Computed values

We ran ωB97X-D3(BJ) on the gas-phase insertion NbH3Cp2 + SiCl2 → NbH2(SiHCl2)Cp2 and found that its product Nb-H distance for the bond that was broken is 3.43 angstrom, its Mayer bond order between the formerly bonded Nb and H atoms in the product is 0.00, its interatomic distance R(Nb-Si) of the newly created bond in the product is 2.50 angstrom, its Nb-Si Mayer BO (bond formed, product) is 0.91, its interatomic distance R(Si-H) of the newly created bond in the product is 1.48 angstrom and its Si-H Mayer BO (bond formed, product) is 0.94.